{"compound": "amorphous InGaZnO4", "system": "O atom (of a hydroxyl; neighbours Zn at 2.08 Å (which has 4 O), Ga at 2.13 Å (5 O), In at 2.18 Å (5 O); H at 0.974 Å; 0.97 Å from the defect) at interstitial H (charge +1; as a hydroxyl; nearest metals Zn at 2.5 Å, Ga at 2.5 Å, In at 2.6 Å, In at 3.4 Å and In at 3.4 Å)", "method": "r²SCAN", "remark": "such values missed their lab check; a learned potential made the glass", "electric quadrupole coupling constant C_Q of the O-17 nucleus [MHz]": -5.82, "asymmetry η_Q of the quadrupole coupling tensor": 0.49}